Computed values

Task: estimate the DFT-PBEsol result for Pt2NI (P-4m2).
Answer: volume 18.3 Å³/atom